When CdZnAsPS6 in No. 1 is calculated with PET-OMat-S+D3(BJ) (machine-learned potential), the V/N is 21 Å³ per atom.
We ran MACE-MPA-0 (machine-learned potential) on Ga2Al2PNSb2 in No. 3 and found that its V/N is 22 Å³ per atom.
When CdZnTeSe in R3m is calculated with MACE-MPA-0+D3(BJ) (machine-learned potential), the V/N is 29 Å³ per atom.
We ran PBE+D3(BJ) on Al4Sb3Bi in No. 25 and found that its V/N is 30 Å³ per atom.